BiInS3 in Pnma, (102) surface plane, S termination above Bi, from the bulk band edges by HSE06 hybrid DFT => ionization potential 6.43 eV